compound  space group  case  theory  remark  electron affinity χ [eV]
Bi$_2$Sb$_4$Se$_3$Te$_6$  Cm, #8  two-dimensional crystal, 2L  TM  doubtful  4.50